DFT results

cadmium lead selenide (CdPbSe2) (#123) | rVV10 | lowest zone-center optical phonon frequency (negative if imaginary): 26.16 cm⁻¹
Ca2Au3 (P-3m1) | DFT-PBEsol | lowest zone-center optical phonon frequency (negative if imaginary): 38.44 cm⁻¹
hafnium zirconium aluminum carbide (Hf2ZrAlC4) (#47) | DFT-PBEsol | lowest zone-center optical phonon frequency (negative if imaginary): 126.1 cm⁻¹ | λ: 0.393 | mean free path l_e of conduction electrons at 300 K: 6.965 nm
ruthenium copper bismuth oxide (RuCuBi2O6) (#146), at 6 GPa | DFT-PBEsol (remark: not the ground state) | lowest zone-center optical phonon frequency (negative if imaginary): 88.41 cm⁻¹
ScAgAlSn (Pmmm) | DFT-r2SCAN | lowest zone-center optical phonon frequency (negative if imaginary): 67.41 cm⁻¹ | λ: 0.269 | mean free path l_e of conduction electrons at 300 K: 13.88 nm
intermetallic PdCo8 (#139), +1% biaxial strain in the (001) plane | DFT-PBEsol | lowest zone-center optical phonon frequency (negative if imaginary): 140.8 cm⁻¹
indium aluminum nitride (InAl2N3) (#119), -3% uniaxial strain along [110] | DFT-PBEsol | lowest zone-center optical phonon frequency (negative if imaginary): 152.5 cm⁻¹ | mean κ_lat (T = 300 K): 91.57 W/m·K | κ_L perpendicular to c at 300 K: 113.2 W/m·K | Tr(κ_L)/3 at 300 K with zero isotopic mass variance: 92.17 W/m·K
AcCsSeTe (#160) | DFT-r2SCAN | lowest zone-center optical phonon frequency (negative if imaginary): 47.73 cm⁻¹
TiSTe (#164) | DFT (LDA) | lowest zone-center optical phonon frequency (negative if imaginary): 46.29 cm⁻¹
intermetallic Ca2AgIn (#225) | DFT (LDA) | lowest zone-center optical phonon frequency (negative if imaginary): 68.07 cm⁻¹
GaAl4As5 (Cm) | PET-MAD-S 1.6 (machine-learned potential) | lowest zone-center optical phonon frequency (negative if imaginary): 78.48 cm⁻¹
ZnCd2SSe2 (#156) | Stillinger-Weber (force field) | lowest zone-center optical phonon frequency (negative if imaginary): 38.48 cm⁻¹
MgCdSSe (Pmm2), at 0.5 GPa | DFT-PBEsol | lowest zone-center optical phonon frequency (negative if imaginary): 61.16 cm⁻¹ | mean κ_lat (T = 300 K): 7.753 W/m·K | Tr(κ_L)/3 at 300 K with zero isotopic mass variance: 7.992 W/m·K
TiV2SiC4 (#156), +2.25% uniaxial strain along [0001] | MACE-MPA-0 (machine-learned potential) | lowest zone-center optical phonon frequency (negative if imaginary): 90.98 cm⁻¹
TaHf3CN3 (#221) | DFT-PBEsol | lowest zone-center optical phonon frequency (negative if imaginary): 130.4 cm⁻¹
intermetallic Hf5Mg (#123) | HISS | lowest zone-center optical phonon frequency (negative if imaginary): 60.21 cm⁻¹